Simulation summary

Calculations on ordered ZnTe0.5S0.5 in P-4m2, No. 115 with DFT (LDA) yield an enthalpy of mixing ΔH_mix from the F-43m end members ZnTe and ZnS of 65.30 meV per atom.